DFT results

tetragonal ScFeC$_{2}$ in P4/nmm | r²SCAN | ρ: 5.00 g/cc | ΔE vs. competing phases: 37 meV atom⁻¹ | energy of cohesion: 6.27 eV per atom | DOS at the Fermi level: 0.27 per eV per atom
tetragonal Zn$_{4}$AsTe$_{2}$Br in I$\bar{4}$ | r2SCAN+rVV10 | ρ: 5.29 g/cc | ΔE vs. competing phases: 21 meV atom⁻¹ | energy of cohesion: 2.53 eV per atom
triclinic HgAlCl$_{4}$ in P$\bar{1}$ | r2SCAN+rVV10 | ρ: 3.87 g/cc | ΔE vs. competing phases: 4 meV atom⁻¹ | energy of cohesion: 3.10 eV per atom
Cd2OCl2 in Fddd | r2SCAN+rVV10 | ρ: 5.04 g/cc | energy of cohesion: 2.94 eV per atom
orthorhombic PtSnS in Pmn2$_{1}$ | r²SCAN | ρ: 9.49 g/cc | ΔE vs. competing phases: 20 meV atom⁻¹ | energy of cohesion: 4.61 eV per atom [expt.: PtSnS (orthorhombic): density = 10.06 g/cm³ (X-ray density)]
hexagonal Li$_{2}$AuSb in P6$_{3}$/mmc | r2SCAN+rVV10 | ρ: 7.02 g/cc | ΔE vs. competing phases: 17 meV atom⁻¹ | energy of cohesion: 3.01 eV per atom | DOS at the Fermi level: 0.06 per eV per atom
tetragonal Na$_{2}$InSb in I4/mmm | r²SCAN | ρ: 4.55 g/cc | energy of cohesion: 2.07 eV per atom | DOS at the Fermi level: 0.538 per eV per atom
NaAlSi3O8 in P-4 | r²SCAN | ρ: 2.41 g/cc | ΔE vs. competing phases: 33 meV atom⁻¹ | energy of cohesion: 6.17 eV per atom [expt.: NaAlSi3O8 (low albite, P-1): density = 2.63 g/cm³]
cubic NaMgRhH$_{6}$ in F$\bar{4}$3m | r²SCAN | ρ: 3.30 g/cc | energy of cohesion: 2.85 eV per atom
rhombohedral AcHO in R$\bar{3}$m | r2SCAN+rVV10 | ρ: 7.71 g/cc | ΔE vs. competing phases: -45 meV atom⁻¹ | energy of cohesion: 5.40 eV per atom
NiAs-type TiSb | r2SCAN+rVV10 | ρ: 6.46 g/cc | ΔE vs. competing phases: -35 meV atom⁻¹ | energy of cohesion: 4.43 eV per atom | DOS at the Fermi level: 0.83 per eV per atom
Ag4Te5Se3 in P-3m1 | r2SCAN+rVV10 | ρ: 7.44 g/cc | ΔE vs. competing phases: 68 meV atom⁻¹ | energy of cohesion: 2.77 eV per atom | DOS at the Fermi level: 0.51 per eV per atom
rhombohedral Ti$_{3}$TaC$_{2}$N$_{2}$ in R$\bar{3}$m | r2SCAN+rVV10 | ρ: 7.80 g/cc | ΔE vs. competing phases: 20 meV atom⁻¹ | energy of cohesion: 7.48 eV per atom | DOS at the Fermi level: 0.35 per eV per atom
monoclinic Na$_{2}$BeB$_{2}$O$_{5}$ in C2 | r²SCAN | ρ: 2.24 g/cc | energy of cohesion: 5.71 eV per atom
tetragonal LiAlSiS$_{4}$ in I$\bar{4}$ | r²SCAN | ρ: 2.18 g/cc | energy of cohesion: 4.21 eV per atom
rhombohedral CaSiH in R$\bar{3}$m | r²SCAN | ρ: 2.15 g/cc | energy of cohesion: 3.56 eV per atom | DOS at the Fermi level: 0.129 per eV per atom
LuSI in R-3m | vdW-DF-cx | ρ: 6.31 g/cc | ΔE vs. competing phases: 41 meV atom⁻¹ [expt.: LuSI (hexagonal): density = 5.7 g/cm³ (X-ray density)]
K2HBr5 in Fmmm | r2SCAN+rVV10 | ρ: 3.28 g/cc | energy of cohesion: 2.50 eV per atom
orthorhombic Li$_{2}$SrNi$_{2}$N$_{2}$ in Cmmm | r2SCAN+rVV10 | ρ: 4.46 g/cc | ΔE vs. competing phases: -24 meV atom⁻¹ | energy of cohesion: 4.06 eV per atom | DOS at the Fermi level: 0.35 per eV per atom
monoclinic K$_{2}$Dy$_{3}$O(BO$_{3}$)$_{3}$ in Cm | PBEsol | ρ: 5.40 g/cc
tetragonal Rb$_{2}$K$_{7}$(BH$_{4}$)$_{2}$ in I$\bar{4}$m2 | PBEsol | ρ: 1.19 g/cc | DOS at the Fermi level: 0.29 per eV per atom
tetragonal SrBi$_{2}$Al$_{2}$O$_{7}$ in I4/mmm | r²SCAN | ρ: 7.93 g/cc | ΔE vs. competing phases: 73 meV atom⁻¹ | energy of cohesion: 5.20 eV per atom
NaInS2 in I-42d | r²SCAN | ρ: 3.16 g/cc | ΔE vs. competing phases: 36 meV atom⁻¹
rhombohedral K$_{4}$HCl$_{2}$ in R$\bar{3}$m | r2SCAN+rVV10 | ρ: 1.62 g/cc | ΔE vs. competing phases: 39 meV atom⁻¹ | energy of cohesion: 2.59 eV per atom | DOS at the Fermi level: 0.11 per eV per atom